DFT results

Zn₃Ga₄Ba (P4/mmm) / PET-OMat-S (machine-learned potential) / GH 21.65 GPa / modulus of elasticity (Hill average) 56.04 GPa / elastic stiffness constant C11 69.92 GPa / elastic stiffness constant C12 26.71 GPa / elastic stiffness constant C13 32.24 GPa / elastic stiffness constant C33 91.45 GPa
AlB2N3 (Imm2), -0.5% uniaxial strain along [010] / WC / calculated band gap 3.03 eV